Simulation summary

formula, symmetry, functional, result, expt.
Li4Ni2GaGe2, P3m1, DFT-r2SCAN, mass density 5.25 g cm⁻³; energy above the convex hull of competing phases 42 meV/atom; atomization energy per atom 3.27 eV atom⁻¹; Fermi-level density of states 0.29 per eV per atom, -
VCrMnAl, F4̄3m, DFT-r2SCAN, mass density 5.86 g cm⁻³; energy above the convex hull of competing phases -20 meV/atom; atomization energy per atom 4.02 eV atom⁻¹; Fermi-level density of states 0.10 per eV per atom, -
ordered Na₀.₅Li₀.₅AgS, P4̄m2, r2SCAN+rVV10, mass density 4.54 g cm⁻³; energy above the convex hull of competing phases 79 meV/atom; atomization energy per atom 3.25 eV atom⁻¹, -
Cs2MnO4, Pnma, r2SCAN+U, mass density 4.32 g cm⁻³; energy above the convex hull of competing phases -48 meV/atom, -
TiBN, Cmcm, DFT-PBE, mass density 4.70 g cm⁻³; energy above the convex hull of competing phases 326 meV/atom; atomization energy per atom 6.67 eV atom⁻¹; Fermi-level density of states 0.24 per eV per atom, -
Rb₂CuSbCl₆, Fm3̄m, r2SCAN+rVV10, mass density 3.55 g cm⁻³; energy above the convex hull of competing phases 19 meV/atom; atomization energy per atom 3.16 eV atom⁻¹, -
A15 V₃Sb, -, DFT-PBE, mass density 7.61 g cm⁻³; atomization energy per atom 4.92 eV atom⁻¹; Fermi-level density of states 0.51 per eV per atom, -
Pb₃Mo₂F₁₂, P6̄, DFT-r2SCAN, mass density 6.25 g cm⁻³; energy above the convex hull of competing phases 31 meV/atom; atomization energy per atom 4.32 eV atom⁻¹, -
AgCoF₃, R3̄, r2SCAN+U, mass density 5.35 g cm⁻³; energy above the convex hull of competing phases 41 meV/atom, -
LaRhTe, R3m, DFT-r2SCAN, mass density 8.15 g cm⁻³; energy above the convex hull of competing phases 25 meV/atom; atomization energy per atom 5.15 eV atom⁻¹, -
K₂CoO₂, Ibam, r2SCAN+rVV10, mass density 3.45 g cm⁻³; atomization energy per atom 3.80 eV atom⁻¹, -
NiMn₂FeO₆, R3, DFT-r2SCAN, mass density 5.53 g cm⁻³; energy above the convex hull of competing phases 19 meV/atom; atomization energy per atom 5.08 eV atom⁻¹, -
Cr₂F₅, C2/m, r2SCAN+U, mass density 3.31 g cm⁻³; energy above the convex hull of competing phases 48 meV/atom, -
Na₃Mo₂Br₉, Cm, r2SCAN+rVV10, mass density 4.15 g cm⁻³; energy above the convex hull of competing phases 36 meV/atom; atomization energy per atom 3.23 eV atom⁻¹, -
Nb3Br8, P3m1, r2SCAN+D4, mass density 5.19 g cm⁻³; energy above the convex hull of competing phases -44 meV/atom, "Nb3Br8 (β, R-3m): density 5.404 g/cm³ (X-ray density)"
AsBrCl₇, P1̄, r2SCAN+rVV10, mass density 2.58 g cm⁻³; energy above the convex hull of competing phases 53 meV/atom; atomization energy per atom 1.97 eV atom⁻¹, -